crystal, symmetry, functional, result
Ba4Bi3PZn2, No. 8, PBEsol, shear modulus (Hill average) 15.99 GPa; Young's modulus (Hill average) 41.48 GPa; Poisson's ratio (Hill average) 0.297; longitudinal speed of sound in a polycrystal 2.917 km/s; transverse speed of sound in a polycrystal 1.568 km/s
AgMgSr, No. 129, PET-OMAD-S (machine-learned potential), elastic constant C44 17.59 GPa; Poisson's ratio (Hill average) 0.295; longitudinal speed of sound in a polycrystal 3.320 km/s; transverse speed of sound in a polycrystal 1.792 km/s; elastic Debye temperature 197.3 K